Calculated properties

r2SCAN+rVV10 run on α-cristobalite SiO2(101) with 4.9 single silanols per nm², band of the Si-O stretch of OH bonded to Si (mixed with the motion of the slab's own bonds; bend of OH bonded to Ge; 6 modes per cell) at the reacting site before the step Ge-O-H* + HfCl4 → Ge-O-HfCl3* + HCl (earlier: GeCl4 binds at O-H and loses Cl as HCl, then H2O replaces the grafted group's Cl with OH, releasing HCl (three times)), 1.6 nm² cell (remark: not checked against measurements) finished: integrated IR absorption intensity per cell, polarised along the surface normal = 480 km/mol